cubic perovskite MgTlF$_3$ was studied in DFT-PBEsol (remark: without LO-TO splitting), where its highest zone-center phonon frequency equals 390 cm⁻¹.
monoclinic scandium bismuth oxide ScBiO$_4$ in C2/c, #15 was studied in DFT-HSE06, where its computed smallest direct gap equals 2.594 eV.